Computed values

At the DFT (r2SCAN) level, the (21-2) face of triclinic Ta3S5 (P1) (top layer TaS5, then 5 Ta and, on the other side, top layer 5 S, then 5 Ta) shows a mean surface energy γ of 1.36 J m⁻² and a mean surface stress (f_xx + f_yy)/2 (tension positive) of 0.5 N/m.

At the DFT (r2SCAN) level, the (100) face of orthorhombic CaRhIn4 (Pmma) (top layer In, then In and CaRhIn and, on the other side, top layer In, then CaRhIn) shows a mean surface energy γ of 1.03 J m⁻² and a mean surface stress (f_xx + f_yy)/2 (tension positive) of 0.4 N/m.

At the DFT (r2SCAN) level, the (10-10) face of hexagonal InTaSe2 (P-6m2) (top layer half a plane of InSe2, then Ta) shows a mean surface energy γ of 0.70 J m⁻² and a mean surface stress (f_xx + f_yy)/2 (tension positive) of 0.3 N/m.

According to DFT (r2SCAN), the (10-10) face of hexagonal GdRh3B2 (P6/mmm) (top layer GdRh, then B and, on the other side, top layer B, then 2 Rh) has a mean surface energy γ of 2.09 J m⁻² and a mean surface stress (f_xx + f_yy)/2 (tension positive) of 1.1 N/m.